La2CuSi (Fm-3m) / r2SCAN / computed band gap: 0.00 eV
GeBi₂SeTe₃ (R3m, rhombohedral), (112̄0) biaxial strain, ε = +3.6% / HSE06 / computed band gap: 0.19 eV